Computed values

formula, symmetry, system, functional, remark, initial-state B 1s binding-energy shift from the perfect crystal (one atom 4.9 Å from the defect's centre) [eV]
cubic BAs, F-43m, "Si on As's site next to interstitial H, charge 0", r²SCAN, "such values missed their lab check, which had only other elements; one k-point can split like atoms by about 0.3 eV", 0.07